| Formula | Case | Functional | Remark | Result |
|---|---|---|---|---|
| amorphous SiO2 with 4.1 OH per nm² | etch step (*O)3Si(OH) + HF(g) + NH3(g) → (*O)2SiF(OH) + *OH + NH3(g) (HF breaking the Si-O back bond, with NH3 as the proton's relay), at a site where one Si atom starts bonded to O at 1.59, O at 1.61, O at 1.64, O at 1.65 Å, 1.45 nm² cell | RPBE//r²SCAN+rVV10 | not checked against measurements; a proton is already shared or passed in the adsorbed state; one patch of a glass that a learned potential made; one site of one small amorphous model; the surface is metastable, as it has a lower form | coadsorption energy of the two molecules before reaction (negative = bound) -1.20 eV |
| ZrSiO4 glass | reaction Zr-O + NH3 → Zr-NH2 + H-O of one molecule with one Zr-O bond, one bond chosen as representative, 1.99 Å long, coordination 6 O at the attacked Zr and 3 Zr at the leaving O, angles to the bond at that O 107° and 119° | PBE0-D3(BJ) on r²SCAN+rVV10 geometries | barely checked against measurements; a learned potential made the glass; other bonds change too; probably about 0.2 eV too low, to judge by coupled cluster on molecules; the search is unsure in glasses with a metal; the attacked bond doesn't fully break | reaction barrier measured from the free molecule and the empty glass 1.86 eV; E_TS − E(lowest state of the molecule beside the bond) 1.72 eV |
| a 6-atom Re cluster on bare monoclinic HfO2(-111) | lowest form found, unreacted with the surface | HSE06+D3(BJ)//r²SCAN+rVV10 | the same calculation in r2SCAN+rVV10 missed its lab check | E_bind per atom, free-atom reference (positive = stable) 4.66 eV |
| Ru(CH3)Cp(CO)2 adsorbed on Ru(0001) precovered with 10.1 H per nm² | slab cell with a surface area of 1.59 nm² | r²SCAN+rVV10//rev-vdW-DF2 | the same calculation in rev-vdW-DF2 missed its lab check on clean surfaces; the search may have missed a lower arrangement of the layer | adsorption energy (negative values indicate binding) -2.97 eV |